DFT results

Ru2HfP2 (I4/mmm) | rSCAN | density of states N(E) averaged over approximately E_F ± 0.2 eV 0.334 states/eV per atom
Zn5CdS4Se2 (P3m1) | HSE06 | atomic volume 22 A^3/atom
NbK2SbO6 (Fm-3m) | r2SCAN | E_form -2.3 eV/atom
Cd4Sn2SeTe5 (P3m1), using the Sn2Ge4SeTe5 cell parameters | PBEsol (remark: without LO-TO splitting) | highest Γ-point phonon frequency 148 cm^-1
Hg2Zn3MgO6 (Pm) | HSE06 | mean Zn–neighbor distance (6 nearest neighbors) 2.144 Å | mean Mg–neighbor distance (6 nearest neighbors) 2.125 Å
OsTaLiSi (F-43m) | PBEsol | bulk modulus B_0 216 GPa
PdLaSiN (P4/nmm) | HISS | computed band gap 0.0 eV
Sn2CdPbTe4 (P2/m), uniaxial strain ε = -1.6% along [001] | BEEF-vdW (remark: without LO-TO splitting) | highest Γ-point phonon frequency 109 cm^-1